Computed values

| crystal | space group | method | imaginary part of the interband dielectric function at 0.5 eV | imaginary part of the interband dielectric function at 0.75 eV | imaginary part of the interband dielectric function at 1 eV | imaginary part of the interband dielectric function at 1.25 eV | imaginary part of the interband dielectric function at 1.5 eV | imaginary part of the interband dielectric function at 2 eV |
|---|---|---|---|---|---|---|---|---|
| Zr3Pd3ZnIn2 | Amm2 | r2SCAN meta-GGA | 47 | 36 | 20 | 25 | 31 | 26 |